[r2SCAN] trigonal BaScReO6 [P312]: distance to the next valence band = 0.22 eV
[r2SCAN+rVV10] monoclinic PtIr2(NH3)10Cl10 [C2/m]: distance to the next valence band = 0.00 eV